Calculated properties

## ordered Hf₀.₅Zr₀.₅O₂ [Cmmm], Re on the Zr site (Re_Zr)
DD-RSH-CAM results
remark: spin-orbit coupling matters here, and is left out; less sure for a partly filled d or f shell
(3+/2+) charge transition level above the VBM: 2.05 eV
(3+/2+) charge transition level below the CBM: 4.47 eV
(2+/+) charge transition level above the VBM: 2.60 eV
(2+/+) charge transition level below the CBM: 3.92 eV
(+/0) charge transition level above the VBM: 2.91 eV
(+/0) charge transition level below the CBM: 3.61 eV

## monoclinic HfO₂ [P2₁/c], Mg–Ti defect pair (Mg_Hf–Ti_Hf), charge -1, spin 1/2, about C1 symmetry, nucleus: Hf with 7 O at 2.03 to 2.23 Å, 2.17 Å from the atom with the most spin
HSE06 results
remark: this charge is never the stable one
N↑ − N↓ in the atom's Voronoi cell: -0.011 electrons
s-orbital spin population in the atom's PAW sphere: -0.001 electrons
integrated p spin density inside the atomic PAW sphere: -0.001 electrons
integrated d spin density inside the atomic PAW sphere: -0.011 electrons

## an extra Pd atom in amorphous Ti47N33O20, relaxed from the largest voids, mean over sites
PBEsol on r2SCAN geometries results
remark: the same calculation in r2SCAN missed its lab check; a learned potential made the glass; other atoms move most in some hops; single hops understate the barrier to diffusion
activation energy of the lowest-barrier elementary jump: 1.15 eV
saddle-point solution energy of the lowest-barrier hop vs. bulk Pd: 2.27 eV

## aqueous conversion of [Hf(C2H3NO2)(OH)4]²⁻ (distorted octahedral, singlet, ligand bound by 1 O on N and 1 carbonyl O) to [Hf(C2H4NO2)(OH)5]²⁻ (pentagonal bipyramidal, singlet, ligand bound by 1 O on N and 1 carbonyl O, protonated at amide N), balanced by liquid water; ligand, in any protonation state: acetohydroxamate
ωB97M-V/SMD//B3LYP-D4 with no outer waters results
remark: not checked against measurements
standard-state Gibbs free energy change (25 °C): 15.0 kJ mol⁻¹

## amorphous indium zinc oxide with an atomic In:Zn ratio of 1:3, In atom (bonded to 6 O; 3.74 Å from the defect) at an O vacancy with one H 4.1 Å away (charge -1; as H on metal; the missing O was bonded to 1 In and 3 Zn; the metals nearest to the vacant site are In at 1.4 Å, Zn at 1.8 Å, Zn at 2.1 Å, Zn at 2.7 Å and Zn at 3.3 Å)
LAK on r2SCAN geometries results
remark: such values missed their lab check, which had only other elements; a learned potential made the glass; it may ionize in a larger cell; metals trap two of the electrons, and in HSE06 such forms are almost never as stable as charge +1
C_Q (e²qQ/h) of ¹¹⁵In: 69 MHz

## hexagonal La2O3 [P-3m1], C on O's site, net spin 1 μB at charge +5 and 0 μB at charge +4, in a metastable form at charge +5
DD-r2SCAN results
remark: it has rearranged away from the named sites; one charge is never the lowest (negative U); an unsure charge correction; from an extrapolated curve; such barriers missed their lab check, and real ones can be far lower
classical barrier for electron capture at charge state +5 (configuration-coordinate diagram): 1.57 eV

## non-crystalline Hf₂Si₂O₅N₂, reaction Si-N + HBr → Si-Br + H-N of one molecule with one Si-N bond, mean over 3 typical bonds
r2SCAN on r2SCAN+rVV10 geometries results
remark: the same calculation in r2SCAN+rVV10 missed its lab check on reaction energies; a learned potential made the glass; the search is unsure in glasses with a metal; many such bonds gave no path; at some sites the attacked bond doesn't fully break
overall reaction energy from the free gas molecule and guest-free glass to the product (negative if downhill): 0.94 eV

## α-cristobalite SiO2(101) with 4.9 single silanols per nm², band of the skeletal bend at CH bonded to two C and Hf (mixed with the skeletal bend at C bonded to three C and Hf; Hf-C stretch of CH bonded to two C and Hf; the 3rd highest in wavenumber of 3 such; one mode per cell) at the reacting site after the step O-H* + Hf(MeCp)2Me(OMe) → O-Hf(MeCp)Me(OMe)* + MeCpH, 1.6 nm² cell
GGA-PBEsol results
remark: not checked against measurements; the product may have lower forms
infrared band strength per cell for out-of-plane polarisation: 3.1 km/mol